DFT results

Crystal & System & Method & Remark & Result \\
\hline
AuCu3-type YSn3 & - & r2SCAN & not checked against measurements; the phonons aren't converged & electron-phonon coupling constant λ 1.33; λ_tr 1.45; logarithmically averaged phonon energy ħω_log 6.94 meV \\
polar orthorhombic (Pca21) ZrO2 with Sb on 12.5% of the cation sites and compensating vacancies on 3.12% of the O sites & stress-free, one quasi-random Zr28Sb4O62 cell, uniform polarization reversal with oxygen crossing the cation planes, through Pbcm & r2SCAN & not checked against measurements & polarisation switching barrier 172.3 meV per formula unit; energy of the switched state relative to the initial state, with the dopant sites unchanged 34.5 meV per formula unit; half the switched polarization along c 77.0 μC cm⁻² \\
amorphous In-Zn oxide (In:Zn = 5:1) & Zn atom (bonded to 4 O; to 5 O without the defect; 2.46 Å from the defect) at interstitial H (charge -1; as a hydroxyl; nearest metals Zn at 2.4 Å, Zn at 2.5 Å, In at 2.7 Å, In at 2.7 Å and In at 3.5 Å) & r2SCAN & such values missed their lab check; a learned potential made the glass; it may ionize in a larger cell; metals trap two of the electrons, and in HSE06 such forms are almost never as stable as charge +1; includes a lasting rearrangement of the glass & ⁶⁷Zn NMR quadrupolar coupling parameter C_Q 36.1 MHz; quadrupole asymmetry parameter η 0.18 \\
an isolated pair of neutral Mn and Tl atoms & lowest electronic state found, classical scattering by the repulsive part of the potential, by centre-of-mass energy & scalar-relativistic Hartree-Fock & not checked against measurements & σ_m at 100 eV 4.95 Å²; σ_m at 300 eV 3.01 Å²; σ_m at 1000 eV 1.64 Å²; σ_m at 3000 eV 0.899 Å² \\
hydrogen interstitial (H_i) in a-InGaZnO4 quenched at a rate of 3 K/ps & E_F at the CBM, referenced to ½H2 & HISS & a learned potential made the glass; the activation energy is too high, to judge by measurements & SD over samples of E_f,min + E_m,LR, q = +1 0.08 eV \\
the reaction CCHCHC* + O* → CCHCC* + OH* on W(110) & - & optB88-vdW//rev-vdW-DF2 & not checked against measurements & energy change of the surface reaction, each species adsorbed on its own 1.32 eV \\
Heusler LuCu2In & - & r²SCAN + Boltzmann transport with electron-phonon scattering & this method missed its lab check on Hall coefficients for a constant mean free path; may not be converged; the functionals disagree on the Hall coefficient's sign & ordinary R_H at 295 K (low-field limit, negative if electron-like) -0.047 ×10⁻¹⁰ m³/C \\
adsorbate-free Cu(111) paired with hydroxylated monoclinic-phase ZrO2(-111) bearing 4.5 bridging OH per square nanometre & initial uptake of tetrakis(dimethylamido)zirconium after the inhibitor (dimethylamino)trimethylsilane (100 Pa; a full layer wherever it stays), P_prec = 10 Pa & transition-state theory on optB88-vdW//r²SCAN+rVV10 (no better than guessing on published processes) & r2SCAN+rVV10 missed its lab check on sticking probabilities; first steps on ideal surfaces, not a film's selectivity; this approach missed its lab check on selectivity & log10 of the relative uptake rate on Cu(111) versus ZrO2 at 150 °C 45.3 \\